First-principles data

Experiment gives PbZr0.5Ti0.5O3 (alloy) a shear modulus of 30 GPa (ceramic, sample possibly porous). At the PBE level, Pb2ZrTiO6 (I4mm) shows a modulus of rigidity (Hill average) of 22.97 GPa, a Young's modulus (Voigt–Reuss–Hill average) of 59.18 GPa, an elastic constant C11 of 207.3 GPa, an elastic constant C12 of 54.04 GPa and an elastic constant C13 of 56.95 GPa.
At the PET-OMAD-S (machine-learned potential) level, intermetallic Li₄PdCdPb₂ (R3m, No. 160) shows a modulus of rigidity (Hill average) of 15.55 GPa, a Young's modulus (Voigt–Reuss–Hill average) of 41.95 GPa, an elastic constant C11 of 84.10 GPa, an elastic constant C12 of 33.88 GPa, an elastic constant C13 of 21.44 GPa and an elastic constant C33 of 94.25 GPa.
According to MACE-MPA-0 (machine-learned potential), ZrW4C5 (P-6m2) has a modulus of rigidity (Hill average) of 187.5 GPa, a Young's modulus (Voigt–Reuss–Hill average) of 487.2 GPa, an elastic constant C11 of 696.8 GPa, an elastic constant C12 of 259.1 GPa, an elastic constant C13 of 251.3 GPa and an elastic constant C33 of 729.7 GPa.
Experiment gives Sn3N4 (γ, spinel, Fd-3m) a shear modulus of 64 GPa (nanoindentation). According to PBE, β-tritin tetranitride (remark: doubtful) has a modulus of rigidity (Hill average) of 34.64 GPa, a Young's modulus (Voigt–Reuss–Hill average) of 93.77 GPa, an elastic constant C11 of 142.1 GPa, an elastic constant C12 of 96.25 GPa, an elastic constant C13 of 62.81 GPa and an elastic constant C33 of 240.7 GPa.
According to LDA, GeSi₃ (Cmcm, No. 63) has a modulus of rigidity (Hill average) of 64.15 GPa, a Young's modulus (Voigt–Reuss–Hill average) of 155.9 GPa, a ν_VRH of 0.215, an empirical Vickers hardness estimate of 9.687 GPa and a speed of sound (longitudinal, polycrystalline) of 7.380 km/s.
According to SevenNet-l3i5 (machine-learned potential), titanium cobalt nickel silicide (TiCo₂NiSi₂) (Pmn2₁, No. 31) has a modulus of rigidity (Hill average) of 58.22 GPa and a Young's modulus (Voigt–Reuss–Hill average) of 158.1 GPa.
According to PBE, Si5Ge3 (P-43m) has a modulus of rigidity (Hill average) of 56.23 GPa, a Young's modulus (Voigt–Reuss–Hill average) of 136.0 GPa, an elastic constant C11 of 134.6 GPa, an elastic constant C12 of 49.54 GPa and an elastic constant C44 of 67.78 GPa.
At the LDA level, cubic germanium(II) selenide shows a modulus of rigidity (Hill average) of 53.78 GPa, a Young's modulus (Voigt–Reuss–Hill average) of 128.5 GPa, an elastic constant C11 of 196.0 GPa, an elastic constant C12 of 7.22 GPa and an elastic constant C44 of 36.22 GPa.